At the r2SCAN level, InAs (space group F-43m) (under a constant hydrostatic tension of 2 GPa, in tension along [100], other stresses relaxed, stress and strain counted from the hydrostatic state) shows a d(In–As) of the most stretched bond at tensile strain ε = 27.5% of 2.861 Å, a d(In–As) of the most stretched bond at tensile strain ε = 30% of 2.881 Å, a d(In–As) of the most stretched bond at tensile strain ε = 32.5% of 2.900 Å, a d(In–As) of the most stretched bond at tensile strain ε = 35% of 2.920 Å, a d(In–As) of the most stretched bond at tensile strain ε = 37.5% of 2.936 Å and a d(In–As) of the most stretched bond at tensile strain ε = 40% of 2.947 Å.